{"formula": "SrAg4AsSb", "sg": "R3m", "xc": "LDA", "density of states within about 0.4 eV of the Fermi level [states/eV per atom]": 0.147}
{"formula": "ZrN", "sg": "Immm", "case": "Hf substituting for Zr, under +3% of biaxial strain in the (110) plane, 12.5% Hf", "xc": "r2SCAN", "density of states within about 0.4 eV of the Fermi level [states/eV per atom]": 0.314}
{"formula": "AuBe", "sg": "P213", "case": "point defect In_{Au}, 6.25% In-doped", "xc": "PBEsol", "density of states within about 0.4 eV of the Fermi level [states/eV per atom]": 0.135}
{"formula": "PbGeCSi", "sg": "P3m1", "case": "point defect Sb_{Ge}, 11.1% Sb-doped", "xc": "PBEsol", "density of states within about 0.4 eV of the Fermi level [states/eV per atom]": 0.186}
{"formula": "LaSb2As3", "sg": "Amm2", "case": "Sn substituting for As (next to 6 Sb), under +1.5% of biaxial strain in the (10-10) plane (on the ordered crystal's own axes), 8.33% Sn", "xc": "r2SCAN", "density of states within about 0.4 eV of the Fermi level [states/eV per atom]": 0.370}
{"formula": "HfZr2TiN4", "sg": "P4/mmm", "case": "point defect W_{Zr}, 25% W-doped", "xc": "RPBE", "density of states within about 0.4 eV of the Fermi level [states/eV per atom]": 0.369}
{"formula": "W4GeSi7", "sg": "Amm2", "xc": "PBEsol", "density of states within about 0.4 eV of the Fermi level [states/eV per atom]": 0.145}
{"formula": "HfZrTi2Si4", "sg": "Pm", "xc": "r2SCAN", "density of states within about 0.4 eV of the Fermi level [states/eV per atom]": 0.342}
{"formula": "VMoNi4", "sg": "C2/m", "xc": "PBE+D2", "density of states within about 0.4 eV of the Fermi level [states/eV per atom]": 0.808}
{"formula": "WMoSi4", "sg": "P21/m", "case": "neutral point defect V_{W}, 24-atom simulation cell", "xc": "PBEsol", "density of states within about 0.4 eV of the Fermi level [states/eV per atom]": 0.110}
{"formula": "WMoN2", "sg": "Pmm2", "case": "point defect Cr_{Mo}, 1 out of 8", "xc": "PBEsol", "density of states within about 0.4 eV of the Fermi level [states/eV per atom]": 0.518, "spin polarisation near the Fermi level [%]": 4.16, "net spin moment of the cell [μB]": 1.903, "largest spin moment on one atom [μB]": 1.782}
{"formula": "InSn", "sg": "Pm-3m", "xc": "PBE", "remark": "doubtful", "density of states within about 0.4 eV of the Fermi level [states/eV per atom]": 0.570, "energy of mixing from In and Sn in the Im-3m structure [meV/atom]": 12.75}
{"formula": "TaRu2Al", "sg": "P4/mmm", "case": "point defect Ag_{Ru}, 1 out of 16", "xc": "PBEsol", "remark": "doubtful: the average over energy may be far from the value at the Fermi level itself, and can even change the other way", "density of states within about 0.4 eV of the Fermi level [states/eV per atom]": 0.324}
{"formula": "CoAl", "sg": "P-3m1", "xc": "r2SCAN", "density of states within about 0.4 eV of the Fermi level [states/eV per atom]": 0.623, "spin polarisation near the Fermi level [%]": -51.85, "largest spin moment on one atom [μB]": 2.084}
{"formula": "HfNi4P2", "sg": "P42/mnm", "xc": "PBEsol", "density of states within about 0.4 eV of the Fermi level [states/eV per atom]": 0.666}
{"formula": "Hf4WC5", "sg": "R-3m", "case": "point defect Ta_{Hf} (site 1 of 2), 1 out of 12", "xc": "r2SCAN", "density of states within about 0.4 eV of the Fermi level [states/eV per atom]": 0.168}
{"formula": "In4GaSb5", "sg": "Cm", "case": "Zn substituting for In (site 3 of 4), 1 in 12", "xc": "r2SCAN", "remark": "doubtful", "density of states within about 0.4 eV of the Fermi level [states/eV per atom]": 0.134}
{"formula": "Be24HfMn", "sg": "C2/m", "xc": "PBE", "density of states within about 0.4 eV of the Fermi level [states/eV per atom]": 0.207, "spin polarisation near the Fermi level [%]": -1.32, "largest spin moment on one atom [μB]": 2.393}
{"formula": "MgSc7", "sg": "P-6m2", "xc": "r²SCAN+rVV10", "remark": "doubtful", "density of states within about 0.4 eV of the Fermi level [states/eV per atom]": 1.668}
{"formula": "Hf2NbTi5Si8", "sg": "Pmm2", "case": "point defect Y_{Hf} (site 1 of 2), 1 out of 4", "xc": "LDA", "density of states within about 0.4 eV of the Fermi level [states/eV per atom]": 0.599}
{"formula": "costibite CoSbS", "sg": "Pmn21", "case": "Fe substituting for Co, 1 in 8", "xc": "r2SCAN", "remark": "doubtful", "density of states within about 0.4 eV of the Fermi level [states/eV per atom]": 0.194}
{"formula": "Co3Ni2Si10", "sg": "C2/m", "xc": "r²SCAN+rVV10", "density of states within about 0.4 eV of the Fermi level [states/eV per atom]": 0.205}
{"formula": "CGeSi6", "sg": "P3m1", "case": "P substituting for Ge, 1 in 4", "xc": "PBEsol", "density of states within about 0.4 eV of the Fermi level [states/eV per atom]": 0.142}
{"formula": "Ti3Rh5", "sg": "Pbam", "xc": "LDA", "density of states within about 0.4 eV of the Fermi level [states/eV per atom]": 0.542}